HSE predicts that Fe15Ge8O36 in #2 has a largest absolute integrated magnetization in any Fe atomic sphere of 4.03 Bohr magnetons and a largest absolute integrated magnetization in any O atomic sphere of 0.15 Bohr magnetons.
HSE predicts that TlCuF3 in I4/mcm has a largest absolute integrated magnetization in any Cu atomic sphere of 0.81 Bohr magnetons.
HSE gives Ce3N2Te2 in #12 a largest absolute integrated magnetization in any Ce atomic sphere of 0.93 Bohr magnetons.
HSE predicts that GaNiLa2O6 in #14 has a largest absolute integrated magnetization in any Ni atomic sphere of 0.93 Bohr magnetons.
HSE predicts that 4Ha-NbSe2 has a largest absolute integrated magnetization in any Nb atomic sphere of 0.58 Bohr magnetons.
HSE gives MnCaF4 in #125 a largest absolute integrated magnetization in any Mn atomic sphere of 4.24 Bohr magnetons.
HSE gives MnCdTl2F6 in #225 a largest absolute integrated magnetization in any Mn atomic sphere of 4.25 Bohr magnetons.
HSE predicts that CoKCl3 in #194 has a largest absolute integrated magnetization in any Co atomic sphere of 2.67 Bohr magnetons.